Simulation summary

r²SCAN+D4 gives HSBr (P21) a formation energy of -0.06 eV atom⁻¹.